crystal  symmetry  theory  remark  result
indium gallium aluminum antimonide InGa2AlSb4  C2/m, monoclinic  DFT-HSE06  -  calculated band-gap energy 0.00 eV
As4BC4Li  P-43m, cubic  r2SCAN+D3(BJ)-ATM  without LO-TO splitting  top zone-centre optical mode 1358 cm^-1
CaCd3Cl4F4  Pm, monoclinic  rVV10  -  E_form -2.19 eV atom⁻¹
PdAuCu2 intermetallic  R3m, rhombohedral  BLYP  -  electronic density of states near the Fermi level (within about 0.2 eV) 0.400 states/eV per atom; ⟨vF⟩ 7.602 10⁵ m/s